DFT results

At the r2SCAN+rVV10 level, Mg₂Ga₂S₅ (space group P3̄m1) (at a temperature of 300 K) shows a third-order anharmonic force in classically sampled thermal configurations as a percent of the harmonic force of 18, a percentage contribution of four-phonon processes to the scattering of heat-carrying phonons of 7 and a percentage of κ_lat carried by phonon coherences of 2.

At the r2SCAN level, K₂Si₄O₉ wadeite (at a temperature of 300 K) shows a third-order anharmonic force in classically sampled thermal configurations as a percent of the harmonic force of 13, a percentage contribution of four-phonon processes to the scattering of heat-carrying phonons of 12 and a percentage of κ_lat carried by phonon coherences of 14.

According to r2SCAN, KPt2S3 (space group R-3m) (at 300 K) has a third-order anharmonic force in classically sampled thermal configurations as a percent of the harmonic force of 16, a percentage contribution of four-phonon processes to the scattering of heat-carrying phonons of 11 and a percentage of κ_lat carried by phonon coherences of 4.

According to r2SCAN, Ag₂GaBSe₄ (space group I4̄) (at a temperature of 300 K) has a third-order anharmonic force in classically sampled thermal configurations as a percent of the harmonic force of 20, a percentage contribution of four-phonon processes to the scattering of heat-carrying phonons of 26 and a percentage of κ_lat carried by phonon coherences of 22.

At the r2SCAN+rVV10 level, Sr₆N₂Te₃ (space group I4/mmm) (at a temperature of 600 K) shows a third-order anharmonic force in classically sampled thermal configurations as a percent of the harmonic force of 26, a percentage contribution of four-phonon processes to the scattering of heat-carrying phonons of 18 and a percentage of κ_lat carried by phonon coherences of 17.

According to r2SCAN, L12 Cu₃Al (at a temperature of 300 K) has a third-order anharmonic force in classically sampled thermal configurations as a percent of the harmonic force of 18, a percentage contribution of four-phonon processes to the scattering of heat-carrying phonons of 12 and a percentage of κ_lat carried by phonon coherences of 2.

At the r2SCAN+rVV10 level, La₂TeS₂ (space group Immm) (at a temperature of 300 K) shows a third-order anharmonic force in classically sampled thermal configurations as a percent of the harmonic force of 18, a percentage contribution of four-phonon processes to the scattering of heat-carrying phonons of 25 and a percentage of κ_lat carried by phonon coherences of 3.

According to r2SCAN, La₃Bi₅O₁₂ (space group I4̄3m) (at a temperature of 300 K) has a third-order anharmonic force in classically sampled thermal configurations as a percent of the harmonic force of 16, a percentage contribution of four-phonon processes to the scattering of heat-carrying phonons of 6 and a percentage of κ_lat carried by phonon coherences of 21.